Calculated properties

H-terminated Si(111) (one H per surface Si atom), etch step (*Si)GeF3 + HF(g) → *SiH + GeF4(g) (HF breaking the last Ge-Si back bond), 1.15 nm² slab model / r²SCAN+rVV10 (remark: its k-points omit Γ, so the gap may be too wide) / calculated E_g of the thin slab before reaction, surface states included 1.43 eV / calculated HOMO–LUMO gap of the thin slab at the transition state, including surface states 1.44 eV / calculated E_LUMO − E_HOMO of the reacted thin slab (surface states counted, any gas product removed) 1.43 eV
α-cristobalite SiO2(101) with a single-silanol surface concentration of 4.9 × 10¹⁴ cm⁻², reaction O-SiH2(NEt2)* + NH2 → O-SiH(NEt2)* + NH3 (hydrogen abstraction by a radical; following O-H* + SiH2(NEt2)2 → O-SiH2(NEt2)* + HNEt2; the grafted Si is bonded to one O of the surface), lateral cell size 1.63 nm² / HSE06-D3(BJ)//r²SCAN+rVV10 / calculated thin-slab E_g including surface states prior to reaction 6.03 eV / E_HOMO − E_vac of the slab before the reaction step -6.90 eV / E_LUMO − E_vac of the slab before reaction -0.88 eV / calculated HOMO–LUMO gap of the thin slab at the TS (including surface states) 3.20 eV / calculated electronic gap of the thin slab model with its surface states following the reaction and release of any volatile product 2.91 eV / highest occupied level of the slab relative to the vacuum level after the reaction and removal of any gaseous product -5.33 eV